DFT results

formula	space group	theory	density of electronic states at εF [per eV per atom]
Sc3ZnGa	Cmcm	DFT-r2SCAN	0.58
In₂CrTe₄	P3̄m1, #164	r2SCAN+rVV10	0.30
LiCa₂Pd₃	R3̄m, #166	DFT-r2SCAN	0.38
CePdGe	Pnma, #62	DFT-r2SCAN	0.72
KPdNpTe₃	P2₁/m, #11	r2SCAN+rVV10	0.34
Sr₂Ni₄InAs₃	P4̄m2, #115	DFT-r2SCAN	0.66
Mg₈CuAu₂	C2/m, #12	DFT-r2SCAN	0.30
Zr₄Ta₂Ga₃C₃	C2/c, #15	DFT-r2SCAN	0.30
TiNb₃	P4/mmm, #123	DFT-r2SCAN	1.31
Mn₃GaC₂	P6₃/mmc, #194	DFT-r2SCAN	0.19
hexagonal iron germanide	-	DFT-r2SCAN	0.64
V5Fe6Ga	Immm	DFT-r2SCAN	0.98